Simulation summary

Formula	Space group	Functional	Result
tetragonal PuCu2LaO2Te2	P4mm	r²SCAN	atomic volume 20 Å^3/atom
trigonal RhSrTeO6	P312	r²SCAN	μ_Rh 0.51 Bohr magnetons
tetragonal Al7AgLa2	P-4m2	r²SCAN	Al 3p orbital occupancy per atom 2.2; DOS-weighted average of E − EF over occupied Al 3p states -3.32 eV
rhombohedral Al2NaKH8	R-3m	r²SCAN	⟨q_Bader⟩(K) 0.87 e; ⟨q_Bader⟩(Na) 0.87 e; ⟨q_Bader⟩(Al) 2.28 e; ⟨q_Bader⟩(H) -0.79 e
monoclinic Pt6NiSi2	C2/m	r²SCAN	CIE L* 82; redness (a*) 1; CIELAB b* 6; CIELAB chroma C* 6
rhombohedral AcRbSeS	R3m	HSE	calculated bandgap 3.6 eV
tetragonal Hg4TeSe2S	I-42m	HSE	calculated bandgap 0.0 eV
Ti8NiPd3	P4/mmm	r²SCAN	real permittivity ε′ at 633 nm -4.9; imaginary permittivity ε″ at 633 nm 26